DFT results

At the HSE06 ΔSCF level, a Ge atom (bonded to 1 H at 1.67 Å, 1 Si at 2.37 Å and 2 Ge at 2.41 Å; bonded to the added H; 0.9 Å into the Si0.5Ge0.5 from the interface) at interstitial H (charge +1; at the interface) in a stack of pseudomorphic Si0.5Ge0.5 layer on the Si(001) substrate (remark: atoms' shifts narrowly missed their lab check; one small model of the interface) shows a ΔE_B(Ge 2p) with respect to the mean E_B inside the Si0.5Ge0.5 without the defect of 1.01 eV. At the PBEsol ΔSCF on r²SCAN geometries level, substitutional gold in Ge (at the measured lattice, charge -1, atom: Ge with 3 Ge at 2.42 to 2.45 Å and 1 Au at 2.43 Å, 2.4 Å from the defect) (remark: such values missed their lab check; the ground state's spin is unsure; one k-point can split like atoms by about 0.3 eV; less sure, as charge may have moved towards the hole) shows a Ge 2p core-electron binding energy shift (ΔCEBE) relative to the pristine lattice of -0.69 eV. According to PBEsol ΔSCF on r²SCAN geometries, a substitutional magnesium impurity at the indium site next to a substitutional germanium impurity at the indium site in bixbyite In2O3 [Ia-3] (charge 0, on the In site with 6 O at 2.18 Å and the In site with 6 O at 2.13 to 2.23 Å, atom: Ge with 6 O at 1.91 to 2.00 Å, part of the defect) (remark: such values missed their lab check) has a Ge 2p XPS chemical shift vs. Ge on the In site (q = +1) of -0.44 eV. At the r²SCAN ΔSCF level, a substitutional gold impurity at the silicon site in zinc-blende SiGe (an ordered alloy, charge -1, atom: Ge with 3 Si at 2.35 to 2.39 Å and 1 Au at 2.44 Å, 2.4 Å from the defect) (remark: such values missed their lab check; the ground state's spin is unsure; one k-point can split like atoms by about 0.3 eV) shows a Ge 2p core-electron binding energy shift (ΔCEBE) relative to the pristine lattice of -0.85 eV, an initial-state contribution to the Ge 2p core-level shift relative to the perfect crystal of -0.73 eV and a screening contribution to the Ge 2p binding-energy shift with respect to the pristine crystal of -0.12 eV.